Computed values

Ga$_4$In$_2$AuAgLa$_2$ [No. 5], +0.8% biaxial strain in the (001) plane by HSEsol+SOC -> density of states within about 0.2 eV of the Fermi energy 0.239 states/eV per atom
HfNbZnIn [P4mm] by HSE06 hybrid DFT -> density of states within about 0.2 eV of the Fermi energy 0.379 states/eV per atom, Fermi-surface average of v$_F$ 5.348 10⁵ m/s, Hill shear modulus 62.11 GPa, Hill Young's modulus E$_H$ 159.8 GPa, elastic constant C$_{11}$ 220.6 GPa, elastic constant C$_{12}$ 86.03 GPa